First-principles data

monoclinic W$_3$HfSi$_3$Ge (Pm) was studied in DFT-PBEsol, where its density of states within about 0.2 eV of the Fermi level equals 0.430 states/eV per atom.
hexagonal ordered W$_{0.5}$Mo$_{0.5}$Co$_3$ (P$\bar{6}$m2) was studied in WC, where its density of states within about 0.2 eV of the Fermi level equals 0.792 states/eV per atom, its spin polarisation near the Fermi level equals -6.22 % and its largest spin moment on one atom equals 0.329 μB.
Within DFT (LDA), zinc-blende FeO (F-43m) (on the lattice of ZnO) is found to have a density of states within about 0.2 eV of the Fermi level of 0.862 states/eV per atom, a mean Fermi velocity of 1.714 10⁵ m/s, a spin polarisation near the Fermi level of -96.24 %, a shear modulus (Hill average) of 7.05 GPa, a Young's modulus (Hill average) of 20.85 GPa and an elastic constant C11 of 190.1 GPa. Experimentally, FeO (cubic, Fm-3m) has a shear modulus of 46.8 GPa (single crystal, isotropic average from single-crystal constants, nonstoichiometric wüstite, zero-pressure value of linear fit, GHz ultrasonic interferometry).
Within revPBE, NiAs-type SnPt (P6$_3$/mmc) is found to have a density of states within about 0.2 eV of the Fermi level of 0.399 states/eV per atom and a mean Fermi velocity of 9.136 10⁵ m/s.
A freestanding sheet of tin rhenium sulfide SnReS$_4$ was studied in rSCAN, where its density of states within about 0.2 eV of the Fermi level equals 0.142 states/eV per atom.
Within DFT-PBEsol, tetragonal holmium silver telluride HoAgTe$_2$ (I4$_1$/amd) (remark: doubtful) is found to have a density of states within about 0.2 eV of the Fermi level of 0.908 states/eV per atom and a spin polarisation near the Fermi level of -70.89 %.
Within DFT-PBEsol, TaCoSi2 (Pmmm) is found to have a density of states within about 0.2 eV of the Fermi level of 0.660 states/eV per atom and a mean Fermi velocity of 3.017 10⁵ m/s.
Within DFT (LDA), MnRuAs (P-62m) (at 6 GPa) is found to have a density of states within about 0.2 eV of the Fermi level of 0.759 states/eV per atom, a spin polarisation near the Fermi level of -10.67 % and a largest spin moment on one atom of 3.204 μB.
orthorhombic TaNbRu$_5$Pt intermetallic (Pmm2) was studied in DFT-PBEsol, where its density of states within about 0.2 eV of the Fermi level equals 0.962 states/eV per atom.
trigonal Ge$_5$C$_3$ (P3m1) (at p = 4 GPa) was studied in revTPSS, where its density of states within about 0.2 eV of the Fermi level equals 0.311 states/eV per atom.
Within DFT-PBE, hexagonal scandium telluride ScTe (P6$_3$/mmc) (ε_[11$\bar{2}$0] = +3%, uniaxial) is found to have a density of states within about 0.2 eV of the Fermi level of 0.586 states/eV per atom.
monoclinic PtSSe (C2/m) ((010) plane strained biaxially by +4.5%) was studied in r2SCAN+rVV10 (remark: doubtful: the result may owe much to the strain of another method's geometry), where its density of states within about 0.2 eV of the Fermi level equals 0.083 states/eV per atom.
orthorhombic nickel silver copper germanide Ni$_3$AgCu$_2$Ge$_2$ (Pmm2) (fixed Ni$_3$AgCu$_2$Sn$_2$ cell) was studied in DFT-PBE, where its density of states within about 0.2 eV of the Fermi level equals 0.796 states/eV per atom.
D022 Al$_3$Ti (I4/mmm) was studied in PBE+SOC, where its density of states within about 0.2 eV of the Fermi level equals 0.432 states/eV per atom and its mean Fermi velocity equals 4.721 10⁵ m/s.
Within DFT (r2SCAN), tetragonal cadmium tin copper oxide CdSn$_2$CuO$_4$ (P4mm) (at p = 1 GPa) (remark: doubtful) is found to have a density of states within about 0.2 eV of the Fermi level of 0.111 states/eV per atom.
Within DFT-PBEsol, rhombohedral yttrium scandium antimonide YSc$_3$Sb$_4$ (R$\bar{3}$m) is found to have a density of states within about 0.2 eV of the Fermi level of 0.180 states/eV per atom.
tetragonal W$_6$RhPt intermetallic (P4/mmm) was studied in DFT-PBE, where its density of states within about 0.2 eV of the Fermi level equals 0.869 states/eV per atom.
Within rev-vdW-DF2, monoclinic tantalum platinum selenide TaPtSe$_4$ (P2/m) (fixed TaPtS$_4$ cell) is found to have a density of states within about 0.2 eV of the Fermi level of 0.616 states/eV per atom.
orthorhombic NbAg intermetallic (Pmma) (fixed MoAg cell) was studied in rev-vdW-DF2, where its density of states within about 0.2 eV of the Fermi level equals 0.569 states/eV per atom and its mean Fermi velocity equals 4.987 10⁵ m/s.
Within DFT-PBEsol, tetragonal strontium titanium niobium oxide Sr$_2$TiNbO$_6$ (P4/mmm) ((001) plane strained biaxially by -3%) is found to have a density of states within about 0.2 eV of the Fermi level of 0.196 states/eV per atom, an energy relative to the unstrained cell of 31.56 meV/atom and a mean in-plane stress, positive in tension of -14.64 GPa.
tetragonal TaGa intermetallic (P4/mmm) was studied in WC, where its density of states within about 0.2 eV of the Fermi level equals 0.432 states/eV per atom and its mean Fermi velocity equals 6.105 10⁵ m/s.
monoclinic Pt$_4$Zn$_3$Sn$_3$ intermetallic (P2/m) was studied in LDA (VWN), where its density of states within about 0.2 eV of the Fermi level equals 0.285 states/eV per atom.
Within AM05, Ti3InC (Pm-3m) (on the lattice of Sc3InC) is found to have a density of states within about 0.2 eV of the Fermi level of 0.882 states/eV per atom.
Within WC, orthorhombic MnFePd$_3$Ni$_3$ intermetallic (Pmmm) is found to have a density of states within about 0.2 eV of the Fermi level of 0.664 states/eV per atom, a spin polarisation near the Fermi level of -42.42 % and a largest spin moment on one atom of 3.828 μB.